Calculated properties

## hexagonal close-packed osmium
B3LYP results
Debye temperature: 467 K
measured: Debye temperature 500 K (low-temperature value)

## rock salt vanadium nitride (space group Fm-3m)
PBE0 results
Debye temperature: 911 K
measured: Debye temperature 420 K (B1, calorimetric, computed per mole of metal atoms only, low-temperature specific heat)